Compound, Symmetry, System, Functional, Remark, Result
AlYSi, Cmcm, -, r2SCAN, -, calculated bandgap 0.00 eV
RbSrCaO6I, R3, at 5 GPa, r2SCAN, -, minimum optical phonon frequency ω_min at the Γ point (imaginary modes negative) 99.22 cm^-1; average ε∞ 3.100; zero-frequency electronic refractive index (directional average) 1.761; birefringence n∥ − n⊥ relative to the optic axis 0.008
Cd2Pb2SSe3, Pm, -, rev-vdW-DF2, doubtful, CBM effective mass 0.20 m_e
Sr2CuRuFe2Si4, C222, -, LDA, -, DOS near EF (about ±0.2 eV) 0.778 states/eV per atom; spin polarisation in the vicinity of the Fermi level -38.43 %; highest spin magnetic moment among all atomic sites 1.467 μB
SrBaSe2O8, R-3, -, MS-PBEl, -, ΔHf -1.65 eV atom⁻¹
ZnTl2GeS4, I-42m, same cell size and shape as Tl2CdGeS4, r2SCAN, -, mean NN distance 2.536 Å; ⟨d⟩ from the Zn site to its 4 NNs 2.438 Å
B2PSb, P-4m2, on the lattice of B2PAs, r2SCAN, -, minimum optical phonon frequency ω_min at the Γ point (imaginary modes negative) 206.8 cm^-1
Ti4PdAu, Cmmm, -, LDA, -, DOS near EF (about ±0.2 eV) 0.626 states/eV per atom